Simulation summary

Al on Ga's site with added F near the interface of amorphous SiO2 on amorphous InGaZnO4 (model 2), a-InGaZnO4 side of interface 1, d = 4.1 Å by HISS (remark: one site in one model; includes a wider rearrangement of the stack; not checked against measurements) → binding energy (positive if bound) relative to a free F atom (Fermi level at the VBM of amorphous InGaZnO4) 3.72 eV, binding energy (positive if bound) relative to a free F atom (Fermi level at mid-gap of amorphous InGaZnO4) 2.10 eV, binding energy (positive if bound) relative to a free F atom (Fermi level at the CBM of amorphous InGaZnO4) 3.87 eV
aluminum on the gallium site with added fluorine near the interface of a-Al2O3 on a-InGaZnO4, a-InGaZnO4 side of interface 1, d = 2.2 Å by HSE06 (remark: one site in one model; includes a wider rearrangement of the stack; an unsure charge correction; not checked against measurements) → binding energy (positive if bound) relative to a free F atom (Fermi level at mid-gap of amorphous InGaZnO4) 2.33 eV
Si dangling bond (backed by two Si and one O) with added F near the interface of La-doped HfO2/SiO2 on Si(001), 0.4 Å deep in Si, interface 4, bottom Si(001)/SiO2 interface by r²SCAN (remark: one site in one model; the site was built around H, so may be tight; a lower structure may be missing; not checked against measurements) → binding energy (positive if bound) relative to a free F atom (charge 0 before and after) 6.32 eV, binding energy (positive if bound) relative to a free F atom (Fermi level at the VBM of Si) 6.32 eV, binding energy (positive if bound) relative to a free F atom (Fermi level at mid-gap of Si) 6.32 eV, binding energy (positive if bound) relative to a free F atom (Fermi level at the CBM of Si) 6.32 eV
oxygen vacancy with incorporated fluorine near the interface between amorphous Al2O3 and the amorphous InGaZn4O7 beneath it, a-Al2O3 side of interface 1, d = 0.7 Å by HSE06 (remark: one site in one model; includes a wider rearrangement of the stack; not checked against measurements) → binding energy (positive if bound) relative to a free F atom (charge +1 before and after) 6.73 eV
an O vacancy with added F near the interface of amorphous HfO2 on amorphous InGa3Zn2O8, 0.7 Å into the amorphous InGa3Zn2O8 from interface 2 by HSE06 (remark: one site in one model; a lower structure may be missing; not checked against measurements) → binding energy (positive if bound) relative to a free F atom (Fermi level at the VBM of amorphous InGa3Zn2O8) 2.20 eV, binding energy (positive if bound) relative to a free F atom (Fermi level at mid-gap of amorphous InGa3Zn2O8) 3.63 eV, binding energy (positive if bound) relative to a free F atom (Fermi level at the CBM of amorphous InGa3Zn2O8) 5.06 eV
a Si dangling bond (backed by two Si and one O) with added F near the interface of SiO2 on Si(001) (model 3), 0.8 Å into the Si from interface 2 by HSE06 (remark: one site in one model; the site was built around H, so may be tight; a lower structure may be missing; not checked against measurements) → binding energy (positive if bound) relative to a free F atom (charge 0 before and after) 5.63 eV, binding energy (positive if bound) relative to a free F atom (Fermi level at the VBM of Si) 5.08 eV, binding energy (positive if bound) relative to a free F atom (Fermi level at mid-gap of Si) 5.63 eV, binding energy (positive if bound) relative to a free F atom (Fermi level at the CBM of Si) 5.63 eV